When La₂Y₃LuO₉ in P3m1 (-3.6% uniaxial strain along [0001], other dimensions held) is calculated with r²SCAN, the computed minimum direct band gap is 4.465 eV. We ran rMS-RPBEl on Ta₂GaC in P6₃/mmc (at 15 GPa) and found that its mean density of states in a window of roughly ±0.2 eV centred on E_F is 0.336 states/eV per atom. When NbPdSi in Pnma (+2% uniaxial strain along [100]) is calculated with r²SCAN, the largest Si–ligand distance in the first coordination shell is 2.756 Å and the mean transverse normal strain is -0.632 %. When Hf₂SnSSe₅ in Cm is calculated with SCAN+rVV10 (remark: doubtful: the gap is so narrow that the bands may be inverted), the directionally averaged hole effective mass (harmonic mean) is 0.503 m_0. When Mo5Al2C2N in R-3m is calculated with r²SCAN, the average volume per atom is 12.7 Å^3/atom. When Pd₃Ge in Fm3̄m is calculated with GGA-PBEsol, the computed bandgap energy is 0.00 eV. When Ga₄SeS₃ in C2/m (C2/m order with 44% unlike pairs) is calculated with HSE06+D3, the computed bandgap energy is 2.37 eV. We ran r²SCAN on Zr₃Ni in Pm3̄n and found that its average volume per atom is 19.5 Å^3/atom. We ran optB88-vdW+SOC on Co₈Fe₄SnSi₃ in Pm3̄m and found that its computed bandgap energy is 0.00 eV. When RuPtCuAl₆ in P4mm is calculated with HSE (remark: doubtful: it includes the strain energy of another functional's geometry), the formation energy is -0.50 eV per atom. When MgLa2PbO6 in R-3 is calculated with GGA-PBEsol, the onset energy of strong light absorption (abs. coeff. 10/μm) is 3.157 eV, the R(589 nm) is 17.71 %, the RI at 589 nm is 2.453, the extinction coefficient at 589 nm is 0.000, the RI at 193 nm is 2.592 and the extinction coefficient at 193 nm is 1.184. We ran GGA-PBEsol on Zr₂Co₂Cu in Immm and found that its mean density of states in a window of roughly ±0.2 eV centred on E_F is 0.913 states/eV per atom. When Mg₃VIr₄ in R3̄m is calculated with SevenNet-0 (machine-learned potential), the G_VRH is 45.73 GPa, the isotropic Young's modulus in the Voigt–Reuss–Hill (VRH) scheme is 127.8 GPa, the C11 is 279.6 GPa, the C12 is 155.2 GPa, the C13 is 159.1 GPa and the C33 is 372.5 GPa. We ran MACE-MPA-0+D3(BJ) (machine-learned potential) on tungstenite (tungsten disulfide) in P6₃/mmc (+1.2% shear strain between [1-100] and [0001]) and found that its strain energy per atom is 0.121 meV per atom and its σ_shear is 0.188 GPa. We ran HSE06+BSE on CaCdMo₂O₈ in I4̄ and found that its exciton binding energy (lowest direct state) is 0.770 eV, its R(589 nm) is 14.19 % and its RI at 589 nm is 2.209. When vanadium monosulfide in P6₃mc (spins up-down-up-down) is calculated with WC, the magnetization M is 0.00 Bohr magnetons per atom.